Computed values

crystal  space group  case  theory  remark  result
Mg4Pt2GaGe  P-6m2  (11-20) surface, 8.7 Å film  r2SCAN  -  WF 4.21 eV
3R-lithium titanium disulfide  R3̄m  -  PBEsol+DMFT  -  long-time d-shell moment in the paramagnet (maximum over sites) 0.367 μB; largest unscreened (instantaneous) d-shell local moment 1.544 μB
Zn₄Se₃Te  Pmm2  V_Te[0] center, 32-atom simulation cell  HSE06+D3(BJ)  -  calculated max. energy gap near E_F 2.413 eV; calculated energy of the lowest unoccupied state relative to the highest occupied state 2.413 eV
PuOsB₄  Cmmm  -  LDA  not the ground state  cell volume per atom 9.8 Å^3/atom
Li₂HgBr₄  I4̄  -  r2SCAN  -  elastic stiffness c44 7.87 GPa; VRH Poisson's ratio 0.324; longitudinal wave speed c_L in a polycrystal 2.188 km/s; transverse sound velocity v_t of the polycrystalline aggregate 1.116 km/s; Debye temperature from elastic constants 120.9 K
Cs₂KInBr₄  P2/m  Cs_K[0] center, 32-atom simulation cell  PBEsol  -  average outward displacement of the defect's nearest neighbors 0.166 Å; max. displacement of host atoms 0.181 Å
Li₃Tl  Fm3̄m  -  PBEsol  -  density of states N(E) averaged over approximately E_F ± 0.4 eV 0.387 states/eV per atom
La4YSe5  I4/mmm  (110) surface, 6.0 Å film  vdW-DF2  -  WF 3.06 eV
In₄Ga₂P₅As  Cm  V_P[0] center (site 5 of 5), 36-atom host supercell, chemical potentials taken from the elemental phases  PBEsol  -  energy of formation 2.66 eV
Hg4ZnS5  I-4m2  (100) surface, 6.1 Å film  LDA  -  ionization energy 5.71 eV
GdMnSi  P4/nmm  Sb_Si center, substitution level 1/8  PBEsol  -  substitution energy E_sub 0.34 eV
Sr₂NiPt₅Ga₈  Cm  middle pair  HSE06  doubtful: it includes the strain energy of another functional's geometry  defect pairing energy (negative when pairing is favourable) -0.235 eV
YPt3P  I4mm  neutral Pt vacancy (12-fold site), 25-atom cell, from the pure elements  PET-OMAD-S (machine-learned potential)  -  energy of formation 1.52 eV
chalcopyrite cadmium silicon diarsenide  -  Bi_Cd center, substitution level 1/8  HSE06  -  calculated energy of the lowest unoccupied state relative to the highest occupied state 0.000 eV
YFBr₂  -  I_Br center in a sheet, substitution level 1/18  HSEsol  -  ionization energy 7.84 eV
In₁₂C₂P₃N  P1  -  HSE06  -  calculated VBM–CBM gap 0.00 eV
GeF₂ (germanium(II) fluoride)  P2₁2₁2₁  Bi_Ge center, substitution level 1/8  BEEF-vdW  -  M_tot per cell 1 μB; largest local magnetic moment (spin contribution) 0.462 μB
K₂AgCuF₆  I4/mmm  V_K[0] center, 30-atom simulation cell  r2SCAN+D3(BJ)  doubtful: the cells may differ in a second way, such as a distortion that only some of them made, so their differences needn't come from the stated change  density of states N(E) averaged over approximately E_F ± 0.4 eV 0.298 states/eV per atom
WGeSi  P4mm  Ga_Si center (next to 1 Ge, 4 Si and 5 W), substitution level 1/16  SOGGA11  doubtful: it includes the strain energy of another functional's geometry  substitution energy E_sub 0.38 eV
scheelite-type hafnium germanate  -  Y_Hf center, substitution level 1/4  HSE06  doubtful: a hybrid seldom loses a moment, so this one has probably kept a false state from its start  calculated max. energy gap near E_F 5.947 eV; calculated energy of the lowest unoccupied state relative to the highest occupied state 0.000 eV; M_tot per cell 0.000 μB; largest local magnetic moment (spin contribution) 0.000 μB
Rh₃Pt  P6₃/mmc  (0001) face, 4.4 Å thick film  r2SCAN  doubtful  density of states N(E) averaged over approximately E_F ± 0.2 eV 1.551 states/eV per atom
BaBi₄O₆Cl₂  I4/mmm  -  optB86b-vdW  -  density of states N(E) averaged over approximately E_F ± 0.4 eV 0.155 states/eV per atom
Cd₂Hg₅Te₇  I4̄m2  V_Hg[0] center (site 3 of 3), 28-atom simulation cell  r2SCAN  -  average outward displacement of the defect's nearest neighbors -0.275 Å; max. displacement of host atoms 0.291 Å
MnAu₃  Fmmm  Mn_Au[0] center (site 1 of 3), 32-atom simulation cell  r2SCAN  -  density of states N(E) averaged over approximately E_F ± 0.4 eV 0.314 states/eV per atom; near-E_F spin polarization -5.10 %; M_tot per cell 4.032 μB; largest local magnetic moment (spin contribution) 4.425 μB
MgCd3S3Se  P1  Cu substituting for Cd (next to 3 S and 1 Se), 1 in 12  r2SCAN+rVV10  -  substitution energy E_sub 1.65 eV
InAlSe₂  Pmn2₁  -  PBEsol  -  cell volume per atom 23.8 Å^3/atom
MgCo6AsP3  P-6m2  Mn substituting for Co (4-fold site), 1 in 18  PBEsol  -  density of states N(E) averaged over approximately E_F ± 0.4 eV 0.642 states/eV per atom
SrRhGeSi₂  I4mm  Cu_Si center, substitution level 1/10  HSE06  -  substitution energy E_sub 0.98 eV
AgCu₂Al₄  Fmm2  -  PBEsol  -  cell volume per atom 14.6 Å^3/atom
Zr₂TaVNb₁₂  Imm2  -  MACE-MPA-0 (machine-learned potential)  -  cell volume per atom 18.5 Å^3/atom
Zn₆GeO₈  Fm3̄m  -  rigid-ion Morse (force field)  -  VRH Poisson's ratio 0.257; longitudinal wave speed c_L in a polycrystal 6.537 km/s; transverse sound velocity v_t of the polycrystalline aggregate 3.739 km/s; Debye temperature from elastic constants 580.0 K
Cd₁₀SSe₅Te₄  P1  As_Te center (site 1 of 4), substitution level 1/8  r2SCAN+D3(BJ)-ATM  doubtful: the moment doesn't fit the electron count, so bands are partly filled on this k-mesh  calculated max. energy gap near E_F 0.368 eV; calculated energy of the lowest unoccupied state relative to the highest occupied state 0.000 eV